{"compound": "the gas-phase dissociative ionization e⁻ + WF2Cl2 → WFCl2⁺ + F + 2 e⁻", "method": "PBE0-D3(BJ)//ωB97X-D3(BJ)", "remark": "not checked against measurements; a ground state's spin is unsure", "reaction threshold energy from thermochemistry at 0 K [eV]": 13.20}